crystal  space group  system  functional  result
La3 Mg3 Pd1 Pt2  P-62m, #189  -  WC  calculated band gap 0.00 eV
Cd1 In4 P4 Se1(11-20) surface  R3m, #160  6.3 Å thick  HSE12  ionisation energy 5.81 eV